Calculated properties

TM predicts that Cu3 Ni1 Te4 in P-43m, No. 215 has an E_form of 0.01 eV/atom. WC predicts that Ga4 Mn1 O8 Zn1 in F-43m, No. 216 (remark: doubtful: it includes the strain energy of another functional's geometry) has an E_form of -1.80 eV/atom. HSE06 predicts that CsBiN in C2/m (remark: doubtful: it includes the strain energy of another functional's geometry) has an E_form of -0.21 eV/atom. rVV10 predicts that a two-dimensional (2D) nanosheet of ordered MoSe0.5Te1.5 in P2/m, No. 10 (1-layer) has an E_form of -0.17 eV/atom. r2SCAN predicts that Li1 S2 Y1 in I4_1/amd, No. 141 has an E_form of -2.15 eV/atom. LDA predicts that Ga1 O1 Ti3 in Cmcm, No. 63 (remark: doubtful: it includes the strain energy of another functional's geometry) has an E_form of -1.56 eV/atom. r2SCAN+SOC predicts that BaSr2Ca4 in P3m1 (remark: doubtful: it includes the strain energy of another functional's geometry) has an E_form of 0.04 eV/atom. MACE-MPA-0 (machine-learned potential) gives Cd3 Mg3 S1 Se1 Te4 in Cm, No. 8 an E_form of -0.78 eV/atom. SevenNet-0 (machine-learned potential) predicts that Ir1 O4 Ru1 in I4_1md, No. 109 has an E_form of -0.92 eV/atom. rev-vdW-DF2 predicts that BaMgZn2Ga2 in P-3m1 (remark: doubtful: it includes the strain energy of another functional's geometry) has an E_form of -0.32 eV/atom. PBEsol gives ordered Zn0.5Hg0.5GePAs in P1, No. 1 an E_form of -0.07 eV/atom. HSE06 gives As3 O12 Sb1 Sc4 in R3m, No. 160 an E_form of -2.46 eV/atom. HSE06 gives Tl2LiAgBr2Cl2 in Pmm2 an E_form of -1.08 eV/atom. PET-OMat-S (machine-learned potential) gives Al4 Co1 Ir5 in P4/mmm, No. 123 an E_form of -0.72 eV/atom. vdW-DF3-opt2 gives BaCaMg2P2H2 in Imma (remark: doubtful: it includes the strain energy of another functional's geometry) an E_form of -0.84 eV/atom. HSE06 gives La4CuZn in P4/mmm (remark: doubtful: it includes the strain energy of another functional's geometry) an E_form of -0.16 eV/atom. r2SCAN gives ordered Mg0.2Hg0.8Se0.1S0.7Te0.2 in C2, No. 5 (remark: doubtful) an E_form of -0.47 eV/atom. GAM predicts that Ca3AlO in Pm-3m has an E_form of -0.85 eV/atom. r2SCAN predicts that Cu1 Ga6 Pd5 in Cmmm, No. 65 has an E_form of -0.47 eV/atom. HSE06 predicts that Ba2 I1 P1 in R-3m, No. 166 has an E_form of -1.67 eV/atom. PBEsol predicts that Pt1 Ta4 in I4/m, No. 87 has an E_form of -0.28 eV/atom. PET-OMat-S (machine-learned potential) gives Ni2 Te3 V1 in P2_1/m, No. 11 (remark: doubtful: it includes the strain energy of another functional's geometry) an E_form of -0.31 eV/atom. PBEsol gives IrNiCuAl2Ga in I4mm an E_form of -0.49 eV/atom. MACE-MPA-0 (machine-learned potential) gives Al1 Co2 Ti2 in P4/mbm, No. 127 an E_form of -0.44 eV/atom. r2SCAN+D3(BJ)-ATM gives ordered BaMg0.25Zn0.75Ge in Imm2, No. 44 (remark: doubtful: it includes the strain energy of another functional's geometry) an E_form of -0.57 eV/atom. HSE06+D3(BJ) predicts that a two-dimensional (2D) nanosheet of ordered TaWS3.5Se0.5 in Cm, No. 8 (1-layer) (remark: doubtful: it includes the strain energy of another functional's geometry) has an E_form of -0.95 eV/atom. PBEsol+D3(BJ) predicts that Ba1 La1 Si2 in Cmcm, No. 63 (remark: doubtful: it includes the strain energy of another functional's geometry) has an E_form of -0.65 eV/atom. r2SCAN+rVV10 predicts that Co1 Cu3 Ni1 Ru1 W2 in C2/m, No. 12 has an E_form of 0.31 eV/atom. LDA predicts that MoVS4 in Cm (remark: doubtful: it includes the strain energy of another functional's geometry) has an E_form of -1.07 eV/atom. SevenNet-l3i5+D3(BJ) (machine-learned potential) predicts that Al2 As4 Mg1 Sn1 in I-42m, No. 121 has an E_form of -0.35 eV/atom. HSE06 predicts that Ge2 Ni3 Sr1 in P6_3/mmc, No. 194 (remark: doubtful: it includes the strain energy of another functional's geometry) has an E_form of -0.46 eV/atom. r2SCAN+rVV10 gives Mo2 Ni1 Rh1 in I4/mmm, No. 139 (remark: doubtful: it includes the strain energy of another functional's geometry) an E_form of -0.05 eV/atom.